Calculated properties

Compound & Symmetry & Theory & Result \\
\hline
triclinic K$_{5}$Na$_{3}$Ta$_{3}$Nb$_{5}$O$_{24}$ & P1, #1 & the study of doping limits (r2SCAN, against HSE06's band edges) & n-type dopability limit below the conduction-band minimum (CBM) -0.39 eV \\
orthorhombic CsPrZnTe$_{3}$ & Cmcm, #63 & the study of doping limits (r2SCAN+rVV10, against HSE06's band edges) & n-type dopability limit below the conduction-band minimum (CBM) 0.24 eV; p-type doping limit above the VBM -0.03 eV; max(n-type doping limit below CBM, p-type doping limit above VBM) 0.24 eV \\
monoclinic Hg$_{2}$ZnTe$_{3}$ & Cc, #9 & the study of doping limits (r2SCAN+rVV10, against HSE06's band edges) & n-type dopability limit below the conduction-band minimum (CBM) -0.21 eV; p-type doping limit above the VBM -0.49 eV \\
cubic PoO$_{2}$ & Fm$\bar{3}$m, #225 & the study of doping limits (r2SCAN, against HSE06's band edges) & n-type dopability limit below the conduction-band minimum (CBM) 0.57 eV; p-type doping limit above the VBM 1.60 eV \\
MoN2 & P-6m2 & the study of doping limits (r2SCAN, against HSE06's band edges) & n-type dopability limit below the conduction-band minimum (CBM) -0.86 eV; p-type doping limit above the VBM -1.76 eV; lower of the two doping limits, each measured into the gap from its band edge -1.76 eV \\
Sr3ZnON2 & P4/mmm & the study of doping limits (r2SCAN, against HSE06's band edges) & n-type dopability limit below the conduction-band minimum (CBM) 0.34 eV; p-type doping limit above the VBM 0.73 eV \\
hexagonal ScAlCO & P6$_{3}$mc, #186 & the study of doping limits (r2SCAN, against HSE06's band edges) & n-type dopability limit below the conduction-band minimum (CBM) -0.59 eV; p-type doping limit above the VBM 0.36 eV; lower of the two doping limits, each measured into the gap from its band edge -0.59 eV \\
rhombohedral PbBi$_{2}$Po$_{2}$S$_{2}$ & R$\bar{3}$m, #166 & the study of doping limits (r2SCAN+rVV10, against HSE06's band edges) & n-type dopability limit below the conduction-band minimum (CBM) -0.34 eV; p-type doping limit above the VBM 0.39 eV \\
tetragonal PrSF & P4/nmm, #129 & the study of doping limits (r2SCAN+rVV10, against HSE06's band edges) & n-type dopability limit below the conduction-band minimum (CBM) -1.29 eV; p-type doping limit above the VBM -0.07 eV; max(n-type doping limit below CBM, p-type doping limit above VBM) -0.07 eV \\
orthorhombic Ba$_{4}$AgAuO$_{6}$ & Cmcm, #63 & the study of doping limits (r2SCAN, against HSE06's band edges) & n-type dopability limit below the conduction-band minimum (CBM) 0.93 eV; p-type doping limit above the VBM -0.26 eV \\
trigonal GeAs$_{4}$Se$_{7}$ & P$\bar{3}$m1, #164 & the study of doping limits (r2SCAN+rVV10, against HSE06's band edges) & n-type dopability limit below the conduction-band minimum (CBM) 0.98 eV; p-type doping limit above the VBM 0.40 eV \\
orthorhombic MgZn$_{2}$Se$_{2}$S & Cmc2$_{1}$, #36 & the study of doping limits (r2SCAN+rVV10, against HSE06's band edges) & n-type dopability limit below the conduction-band minimum (CBM) 0.12 eV; p-type doping limit above the VBM -0.19 eV \\
orthorhombic CaGa$_{2}$Te$_{4}$ & Cccm, #66 & the study of doping limits (r2SCAN+rVV10, against HSE06's band edges) & n-type dopability limit below the conduction-band minimum (CBM) -0.287 eV; p-type doping limit above the VBM 0.11 eV \\
monoclinic Ag$_{2}$CdGeTe$_{3}$Se & Cm, #8 & the study of doping limits (r2SCAN+rVV10, against HSE06's band edges) & n-type dopability limit below the conduction-band minimum (CBM) 0.23 eV; p-type doping limit above the VBM 0.07 eV \\
monoclinic ordered SnTe$_{0.25}$S$_{0.75}$ & Pm, #6 & the study of doping limits (r2SCAN+rVV10, against HSE06's band edges) & n-type dopability limit below the conduction-band minimum (CBM) 0.36 eV \\
monoclinic P$_{2}$Se$_{3}$ & P2$_{1}$/c, #14 & the study of doping limits (r2SCAN+rVV10, against HSE06's band edges) & n-type dopability limit below the conduction-band minimum (CBM) 0.335 eV \\
chalcopyrite ZnSiAs$_{2}$ & I$\bar{4}$2d, #122 & the study of doping limits (r2SCAN+rVV10, against HSE06's band edges) & n-type dopability limit below the conduction-band minimum (CBM) 0.38 eV; p-type doping limit above the VBM -0.40 eV \\
monoclinic Cu$_{2}$ZnGeTe$_{3}$S & Cm, #8 & the study of doping limits (r2SCAN, against HSE06's band edges) & n-type dopability limit below the conduction-band minimum (CBM) 0.13 eV; p-type doping limit above the VBM -0.24 eV \\
In2TiO5 & Pnma & the study of doping limits (r2SCAN, against HSE06's band edges) & n-type dopability limit below the conduction-band minimum (CBM) -0.68 eV; p-type doping limit above the VBM 1.66 eV \\
Na2Ga2S3 & C2/m & the study of doping limits (r2SCAN+rVV10, against HSE06's band edges) & n-type dopability limit below the conduction-band minimum (CBM) 0.68 eV; p-type doping limit above the VBM -0.20 eV \\
galenobismutite (PbBi$_{2}$S$_{4}$) & - & the study of doping limits (r2SCAN+rVV10, against HSE06's band edges) & n-type dopability limit below the conduction-band minimum (CBM) 0.25 eV; p-type doping limit above the VBM 0.60 eV \\
α-Ga$_{4}$GeO$_{8}$ & - & the study of doping limits (r2SCAN, against HSE06's band edges) & n-type dopability limit below the conduction-band minimum (CBM) 0.37 eV; p-type doping limit above the VBM 2.17 eV \\
tetragonal In$_{2}$GeS & I$\bar{4}$2d, #122 & the study of doping limits (r2SCAN+rVV10, against HSE06's band edges) & n-type dopability limit below the conduction-band minimum (CBM) -0.64 eV; p-type doping limit above the VBM 0.41 eV; max(n-type doping limit below CBM, p-type doping limit above VBM) 0.41 eV \\
BaAg2SnS4 & I222 & the study of doping limits (r2SCAN+rVV10, against HSE06's band edges) & n-type dopability limit below the conduction-band minimum (CBM) 0.709 eV; p-type doping limit above the VBM -0.90 eV \\